Computed values

| Crystal | Space group | Case | Method | Remark | Result |
|---|---|---|---|---|---|
| ZrW2S6 | C2/m | - | r2SCAN+D3(BJ) | - | lowest optical-branch frequency at the BZ center (negative for an imaginary mode) 58.04 1/cm |
| ordered In₀.₅Ga₀.₅S₀.₂₅Te₀.₇₅ | P3m1 | biaxial ε∥ = +3%, (0001) plane | r2SCAN+D3(BJ) | - | theoretical Eg (direct) 0.351 eV |
| LaPd₂Al | R-3m | - | rSCAN | - | E_form -0.91 eV per atom |
| CoPdNi₄ | P3m1 | +1.2% axial strain in the [11-20] direction | DFT (PBEsol) | - | electronic DOS in a window of about ±0.2 eV centered on the Fermi energy 1.413 states/eV per atom; spin polarization near EF -74.62 %; largest atomic spin magnetic moment 1.761 μB; energy difference ΔE with respect to the unstrained lattice 1.410 meV per atom; longitudinal stress in uniaxial tension (+) or compression (−) 3.134 GPa |
| Zn3SSe2 | I-4m2 | - | r2SCAN meta-GGA | - | lowest optical-branch frequency at the BZ center (negative for an imaginary mode) 68.45 1/cm; direction-averaged lattice contribution to the thermal conductivity at 300 K 15.94 W m-1 K-1; lattice thermal conductivity perpendicular to the c axis at 300 K 16.91 W m-1 K-1; κl,avg (300 K, no isotope scattering) 16.69 W m-1 K-1 |
| SrSnV₂O₈ | P-3m1 | biaxial ε∥ = -3%, (11-20) plane | r2SCAN+D3(BJ)-ATM | - | theoretical Eg (direct) 3.800 eV |
| Sc6Tl2InS3 | C2/m | - | HSE06 hybrid DFT | - | electronic DOS in a window of about ±0.4 eV centered on the Fermi energy 0.378 states/eV per atom |
| ordered CuIn₀.₅Ga₀.₅S₂ | I-42m | - | HSE06 hybrid DFT | - | conduction-band effective mass 0.17 m0 |
| ordered Cd₀.₇₅Zn₀.₂₅Se | R3m | at 2 GPa | HSE06 hybrid DFT | - | lowest optical-branch frequency at the BZ center (negative for an imaginary mode) 28.08 1/cm |
| SrZn₂F₆ | C2/m | - | r2SCAN+D3(BJ)-ATM | doubtful: it includes the strain energy of another functional's geometry | E_form -3.12 eV per atom |
| CuSiSO₂ | Pmc2₁ | at 4 GPa | rVV10 | - | mean atomic volume 13.5 Å^3/atom |
| Li₃Lu₂ScTe₆ | P-31m | - | DFT (PBEsol) | without LO-TO splitting | top zone-centre optical mode 294 1/cm |
| CSi₃ | P-3m1 | - | vdW-DF-C09 | - | electronic DOS in a window of about ±0.2 eV centered on the Fermi energy 0.208 states/eV per atom |
| Pd₂MgCu₃ | P4/mmm | - | DFT (PBEsol) | doubtful: the cell is unstable against strain in DFT | stiffness matrix element C11 119.1 GPa; stiffness matrix element C12 147.8 GPa; stiffness matrix element C13 114.6 GPa; stiffness matrix element C33 167.8 GPa; stiffness matrix element C44 82.21 GPa |
| ordered WS₁.₂₅Se₀.₇₅ | P3m1 | at 0.5 GPa | optB86b-vdW | - | mean atomic volume 18.7 Å^3/atom |
| Ca₅B₃O₉F | Cm | - | r2SCAN meta-GGA | - | low-frequency dielectric constant 10.5 |
| Ca₅Sb₂OTe | P4/mmm | - | DFT-LDA | - | theoretical Eg (direct) 0.650 eV |
| ordered Sc₂P₀.₅As₀.₅Bi | P2/m | shear strain of +5.4% between the [010] and [001] directions | r2SCAN meta-GGA | - | electronic DOS in a window of about ±0.2 eV centered on the Fermi energy 0.226 states/eV per atom; energy difference ΔE with respect to the unstrained lattice 10.38 meV per atom; shear stress τ 2.621 GPa |
| Mg₂TiO₄ (magnesium orthotitanate) | P-3m1 | - | BEEF-vdW | - | mean atomic volume 11.8 Å^3/atom |
| Be₂Zn₃S₄Te | R3m | - | PET-OMAD-S (machine-learned potential) | without LO-TO splitting | top zone-centre optical mode 613 1/cm |
| ordered ZrTa₀.₅Nb₀.₅O₄F | P2 | - | HSE06 hybrid DFT | - | frequency of the highest optical mode at Γ in the computed cell 916.9 1/cm; mixing energy relative to ZrNbO₄F and ZrTaO₄F in the P2221 structure 0.402 meV per atom |
| ordered Cs₀.₅RbK₀.₅S | P-4m2 | +2.4% axial strain in the [100] direction | DFT (PBEsol) | - | energy difference ΔE with respect to the unstrained lattice 1.187 meV per atom; longitudinal stress in uniaxial tension (+) or compression (−) 0.420 GPa |
| ScAl2CNO | R-3m | - | DFT (PBEsol) | - | lowest optical-branch frequency at the BZ center (negative for an imaginary mode) 110.5 1/cm |
| CdZn3S3Se | R3m | - | HSE06 hybrid DFT | - | E_form -0.88 eV per atom |